Calculated properties

According to RPBE//rev-vdW-DF2, the splitting of surface-bound N<sub>2</sub>H<sub>4</sub> into 2 surface-bound NH<sub>2</sub> fragments on the (321) face of molybdenum already carrying 12.6 NH per square nanometer (1.11 nm² of surface per periodic cell) (remark: not checked against measurements) has a reaction energy (each species adsorbed separately) of -3.84 eV.

At the r2SCAN+rVV10 level, the reaction Si-Si + CH3OH → Si-OCH3 + H-Si of one molecule with one Si-Si bond in hydrogenated amorphous silicon carbide (a-SiC:H, 42 at.% H, Si<sub>40</sub>C<sub>44</sub>H<sub>60</sub> cell) (lowest identified by screening such bonds) (remark: this method missed its lab check on reaction energies; the glass is a bond-switching model) shows a reaction energy (from the free gas and the empty glass, negative if favourable) of -0.40 eV.

At the HSE06-D3(BJ)//r2SCAN+rVV10 level, the etch step *NH2 + *NH → *N + NH3(g) (NH3 forming from NH2 and a neighbouring NH; once the site has reacted with 3 HBr) on bare β-Si3N4(0001) (1.50 nm² cell) (remark: not checked against measurements; the initial surface may have a lower form; the surface is metastable, as it has a lower form) shows a reaction energy (to the separated products) of 1.77 eV and a reaction energy (to the adsorbed products, before desorption) of -0.42 eV.

According to RPBE//rev-vdW-DF2, the CH<sub>2</sub>C(O)CHCO* + O* → CHC(O)CHCO* + OH* step on the (100) surface of Rh (remark: not checked against measurements) has a reaction energy (each species adsorbed separately) of 0.18 eV.

At the r2SCAN+rVV10//rev-vdW-DF2 level, the reaction RuCl(CO)* → Ru(CO)* + Cl* on Al/Ru-terminated RuAl(110) (remark: this method puts whole depositions too far uphill; the slab's lower magnetic state isn't used) shows a reaction energy (each species adsorbed separately) of 0.47 eV.

At the rev-vdW-DF2 level, the reaction Co(Me-amd)2* → Co(Me-amd)* + Me-amd* on Co/Si-terminated CoSi2(110) (Me-amd: N,N'-dimethylacetamidinate) (remark: this method puts whole depositions too far uphill) shows a reaction energy (each species adsorbed separately) of -2.48 eV.

According to r2SCAN+rVV10, the reaction B2H6 → H* + B2H5* (dissociative adsorption) on clean (110) surface of Ta (cell cross-section 1.23 nm² parallel to the surface) (remark: not checked against measurements; other bonds change too) has a reaction energy (from the separated reactants to the product) of -5.25 eV.

At the RPBE//rev-vdW-DF2 level, NiI<sub>2</sub>(ads) → NiI(ads) + I(ads) on Al-terminated NiAl(100) (remark: this method puts whole depositions too far uphill) shows a reaction energy (each species adsorbed separately) of -0.22 eV.

According to r2SCAN+rVV10//rev-vdW-DF2, the reaction CH2CCH* → CH2CC* + H* on Al/Cu-terminated η2-CuAl(001) (axes b < c < a) (remark: not checked against measurements) has a reaction energy (each species adsorbed separately) of 0.63 eV.

At the rev-vdW-DF2 level, the dissociation of adsorbed HCOOH into adsorbed CHOH and O on Ir(100) (remark: not checked against measurements) shows a reaction energy (each species adsorbed separately) of -0.16 eV.

According to r2SCAN+rVV10//rev-vdW-DF2, the reaction AlH2(acac)* → AlH2* + acac* on Al/Cu-terminated θ-CuAl2(101) (acac: acetylacetonate) (remark: this method puts whole depositions too far uphill) has a reaction energy (each species adsorbed separately) of 0.73 eV.

According to r2SCAN+rVV10//rev-vdW-DF2, Al(C<sub>2</sub>H<sub>5</sub>)Cl* → Al(C<sub>2</sub>H<sub>5</sub>)* + Cl* on the Al-terminated D0₂₃ ZrAl<sub>3</sub>(110) surface (remark: this method puts whole depositions too far uphill) has a reaction energy (each species adsorbed separately) of -0.12 eV.

According to HSE06-D3(BJ)//r2SCAN+rVV10, the reaction O-SiH2Me* + O → O-SiH2(CH2)* + OH (hydrogen abstraction by a radical; following O-H* + SiH3Me → O-SiH2Me* + H2; the grafted Si is bonded to one O of the surface) on low-cristobalite SiO<sub>2</sub>(101) carrying 4.9 single (Q³) SiOH groups per 100 Å² (calculated in a cell of 1.63 square nanometers) (remark: not checked against measurements) has a reaction energy (from the separated reactants to the separated products) of 0.00 eV.

According to optB88-vdW//rev-vdW-DF2, the reaction Ru(dmbd)(CO)3* + O* → Ru(CH3C(CH2)C(CH2)CH2)(CO)3* + OH* on Ru(10-15) (dmbd: 2,3-dimethylbutadiene) (remark: this method puts whole depositions too far uphill) has a reaction energy (each species adsorbed separately) of 0.32 eV.

According to r2SCAN+rVV10//rev-vdW-DF2, SiF<sub>3</sub>N(CH<sub>3</sub>)<sub>2</sub>* → N(CH<sub>3</sub>)<sub>2</sub>* + SiF<sub>3</sub>* on Si/Ti-terminated Ti<sub>5</sub>Si<sub>3</sub>(0001) (remark: not checked against measurements; run without spin, with rev-vdW-DF2's change with spin added; the program warned about an electronic state) has a reaction energy (each species adsorbed separately) of -0.61 eV.

According to optB88-vdW//rev-vdW-DF2, H loss from CH<sub>3</sub>CH<sub>2</sub>CHC* to give CH<sub>3</sub>CHCHC* and H* on the Si-terminated (10-11) facet of hexagonal-phase MoSi<sub>2</sub> (remark: not checked against measurements) has a reaction energy (each species adsorbed separately) of 0.26 eV.

According to r2SCAN on r2SCAN+rVV10 geometries, the reaction Al-O + HBr → Al-Br + H-O of one molecule with one Al-O bond in Al<sub>2</sub>SiO<sub>5</sub> (amorphous) (at one 2.09 Å bond chosen for a low-lying TS, where the attacked Al has 5 O neighbors and the leaving O has 1 Si and 2 Al, at 92° and 132° to the bond) (remark: the same calculation in r2SCAN+rVV10 missed its lab check on reaction energies; a learned potential made the glass; the search is unsure in glasses with a metal) has a reaction energy (from the free gas and the empty glass, negative if favourable) of 0.07 eV.

At the RPBE//rev-vdW-DF2 level, the elementary step Si<sub>3</sub>H<sub>8</sub>* → SiH<sub>3</sub>SiH<sub>2</sub>SiH<sub>2</sub>* + H* on the Ni/Si-terminated NiSi(111) surface precovered by 0.6 iPr-dad nm⁻² (1.54 nm² cell, iPr-dad: 1,4-diisopropyl-1,4-diazabutadiene) (remark: not checked against measurements; an adsorbed state may be short-lived) shows a reaction energy (each species adsorbed separately) of -1.00 eV.

At the HSE06-D3(BJ)//r2SCAN+rVV10 level, the etch step (*Si)2(*SiH)SiH + F2(g) → (*Si)(*SiH)SiHF + *SiF (F2 breaking the Si-Si back bond; doped with P; P in place of a subsurface Si, two bonds from the site) on H-terminated Si(100)-(2×1) (one H per dimer atom) (computational cell spanning 1.18 nm² in the surface plane) (remark: not checked against measurements; a state is metallic, and so sensitive to the k-mesh; for very heavy doping, and the dopant's effect is uncertain by about 0.1 eV; its electronic state is in doubt) shows a reaction energy (from the separated reactants to the product) of -6.60 eV.

According to r2SCAN on r2SCAN+rVV10 geometries, the reaction P-O + CH3OH → P-OCH3 + H-O of one molecule with one P-O bond in phosphosilicate glass with one P to eight Si (modelled as Si32P4O74) (at one 1.56 Å bond picked as typical, with the attacked P bonded to 4 O, and the leaving O to 1 P and 1 Si at an angle of 144° to the bond) (remark: the same calculation in r2SCAN+rVV10 missed its lab check on reaction energies; the glass is a bond-switching model) has a reaction energy (from the free gas and the empty glass, negative if favourable) of 0.24 eV.

At the r2SCAN+rVV10//rev-vdW-DF2 level, the elementary step C<sub>2</sub>H<sub>5</sub>* → C<sub>2</sub>H<sub>4</sub>* + H* on the Si-terminated (210) surface of HfSi (cell with b < c < a) (remark: not checked against measurements) shows a reaction energy (each species adsorbed separately) of 0.21 eV.

According to r2SCAN on r2SCAN+rVV10 geometries, the reaction P=O + H2 → P(H)-OH of one molecule with one P=O bond in borophosphosilicate glass with a 3:2:14 molar ratio of boron to phosphorus to silicon (model composition Si<sub>28</sub>B<sub>6</sub>P<sub>4</sub>O<sub>75</sub>) (at one 1.46 Å bond picked as typical, with the attacked P bonded to 4 O, and the double bond's O to 1 P) (remark: the same calculation in r2SCAN+rVV10 missed its lab check on reaction energies; the glass is a bond-switching model) has a reaction energy (from the free gas and the empty glass, negative if favourable) of 0.70 eV.

At the rev-vdW-DF2 level, the reaction Hf(N(CH3)2)4(NH2)* + H* → Hf(N(CH3)2)3(NH2)* + HN(CH3)2* on Hf/N-terminated HfN(100) (remark: this method puts whole depositions too far uphill) shows a reaction energy (each species adsorbed separately) of 0.04 eV.